Calculated properties

[collision-limit rate theory on CCSD(T)//ωB97X-D3(BJ)] gas-phase reaction TiH3I + H2 → TiH4 + HI (remark: the same calculation in ωB97M-V missed its lab check on rates; no saddle was found, and the real rate may be far lower): log10 of an upper limit on the rate constant (cm³ molecule⁻¹ s⁻¹) at 100 °C in the high-pressure limit = -36.6, log10 of an upper limit on the rate constant (cm³ molecule⁻¹ s⁻¹) at 200 °C in the high-pressure limit = -30.8, log10 of an upper limit on the rate constant (cm³ molecule⁻¹ s⁻¹) at 300 °C in the high-pressure limit = -27.0, log10 of an upper limit on the rate constant (cm³ molecule⁻¹ s⁻¹) at 400 °C in the high-pressure limit = -24.3
[collision theory for hard spheres 5 Å across] the gas-phase insertion PtCl2(CO)2 + SiHCl → Pt(SiHCl2)Cl(CO)2 (remark: not checked against measurements; no saddle was found, and the real rate may be far lower; may be far slower at low pressure): log10 of an upper limit on the rate constant (cm³ molecule⁻¹ s⁻¹) at 100 °C in the high-pressure limit = -9.5, log10 of an upper limit on the rate constant (cm³ molecule⁻¹ s⁻¹) at 200 °C in the high-pressure limit = -9.5, log10 of an upper limit on the rate constant (cm³ molecule⁻¹ s⁻¹) at 300 °C in the high-pressure limit = -9.4, log10 of an upper limit on the rate constant (cm³ molecule⁻¹ s⁻¹) at 400 °C in the high-pressure limit = -9.4
[collision-limit rate theory on PBE0-D3(BJ)//ωB97X-D3(BJ)] insertion reaction Ta(CH3)3Cl2 + SiF2 → Ta(SiClF2)(CH3)3Cl in the gas phase (remark: the same calculation in ωB97M-V missed its lab check on rates; no saddle was found, and the real rate may be far lower; may be far slower at low pressure): log10 of an upper limit on the rate constant (cm³ molecule⁻¹ s⁻¹) at 100 °C in the high-pressure limit = -9.5, log10 of an upper limit on the rate constant (cm³ molecule⁻¹ s⁻¹) at 200 °C in the high-pressure limit = -9.5, log10 of an upper limit on the rate constant (cm³ molecule⁻¹ s⁻¹) at 300 °C in the high-pressure limit = -9.4, log10 of an upper limit on the rate constant (cm³ molecule⁻¹ s⁻¹) at 400 °C in the high-pressure limit = -9.4
[collision theory for hard spheres 5 Å across] gas-phase oxidative addition Rh(MeCp) + Cl2 → Rh(MeCp)Cl2 (remark: not checked against measurements; no saddle was found, and the real rate may be far lower; needs a change of spin, so may be far slower; may be far slower at low pressure): log10 k (upper bound, k in cm³ molecule⁻¹ s⁻¹, singlet path, high-pressure limit, 100 °C) = -9.5, log10 k (upper bound, k in cm³ molecule⁻¹ s⁻¹, singlet path, high-pressure limit, 200 °C) = -9.5, log10 k (upper bound, k in cm³ molecule⁻¹ s⁻¹, singlet path, high-pressure limit, 300 °C) = -9.4, log10 k (upper bound, k in cm³ molecule⁻¹ s⁻¹, singlet path, high-pressure limit, 400 °C) = -9.4
[collision-limit rate theory on CCSD(T)//ωB97X-D3(BJ)] the gas-phase ligand exchange BH(CH3)2 + AlH3 → BH2CH3 + AlH2(CH3) (remark: not checked against measurements; no saddle was found, and the real rate may be far lower; the pair may be trapped as a complex): log10 of an upper limit on the rate constant (cm³ molecule⁻¹ s⁻¹) at 100 °C in the high-pressure limit = -9.7, log10 of an upper limit on the rate constant (cm³ molecule⁻¹ s⁻¹) at 200 °C in the high-pressure limit = -9.5, log10 of an upper limit on the rate constant (cm³ molecule⁻¹ s⁻¹) at 300 °C in the high-pressure limit = -9.4, log10 of an upper limit on the rate constant (cm³ molecule⁻¹ s⁻¹) at 400 °C in the high-pressure limit = -9.3
[collision-limit rate theory on PBE0-D3(BJ)//ωB97X-D3(BJ)] the gas-phase ligand exchange GaH2(C2H5) + AlH3 → GaH3 + AlH2(C2H5) (remark: not checked against measurements; no saddle was found, and the real rate may be far lower; the pair may be trapped as a complex): log10 of an upper limit on the rate constant (cm³ molecule⁻¹ s⁻¹) at 100 °C in the high-pressure limit = -9.4, log10 of an upper limit on the rate constant (cm³ molecule⁻¹ s⁻¹) at 200 °C in the high-pressure limit = -9.3, log10 of an upper limit on the rate constant (cm³ molecule⁻¹ s⁻¹) at 300 °C in the high-pressure limit = -9.3, log10 of an upper limit on the rate constant (cm³ molecule⁻¹ s⁻¹) at 400 °C in the high-pressure limit = -9.3
[collision-limit rate theory on ωB97M-V//ωB97X-D3(BJ)] gas-phase abstraction reaction Al(CH3CH(CH3)O)(CH3)2 + Br → Al(CH3C(CH3)O)(CH3)2 + HBr (remark: no saddle was found, and the real rate may be far lower; the pair may be trapped as a complex): log10 of an upper limit on the rate constant (cm³ molecule⁻¹ s⁻¹) at 100 °C in the high-pressure limit = -11.8, log10 of an upper limit on the rate constant (cm³ molecule⁻¹ s⁻¹) at 200 °C in the high-pressure limit = -10.9, log10 of an upper limit on the rate constant (cm³ molecule⁻¹ s⁻¹) at 300 °C in the high-pressure limit = -10.3, log10 of an upper limit on the rate constant (cm³ molecule⁻¹ s⁻¹) at 400 °C in the high-pressure limit = -10.0
[collision-limit rate theory on ωB97M-V//ωB97X-D3(BJ)] gas-phase ligand-exchange reaction Sc(N(CH3)2)3 + Al(CH3)3 → Sc(N(CH3)2)2(CH3) + Al(N(CH3)2)(CH3)2 (remark: not checked against measurements; no saddle was found, and the real rate may be far lower; the pair may be trapped as a complex): log10 of an upper limit on the rate constant (cm³ molecule⁻¹ s⁻¹) at 100 °C in the high-pressure limit = -11.0, log10 of an upper limit on the rate constant (cm³ molecule⁻¹ s⁻¹) at 200 °C in the high-pressure limit = -10.6, log10 of an upper limit on the rate constant (cm³ molecule⁻¹ s⁻¹) at 300 °C in the high-pressure limit = -10.2, log10 of an upper limit on the rate constant (cm³ molecule⁻¹ s⁻¹) at 400 °C in the high-pressure limit = -10.0